Calculations on an F atom (bonded to C) of intact adsorbed CF2 on 0.5 ML O(3-fold hollow)/Mo(110)-(2×1) (coverage 0.89 per nm²) with r²SCAN ΔSCF on r²SCAN+rVV10 geometries (remark: its lab check passed, but had no case like this) yield a F 1s binding energy (referenced to the Fermi level, calibrated to one measured line) of 685.63 eV.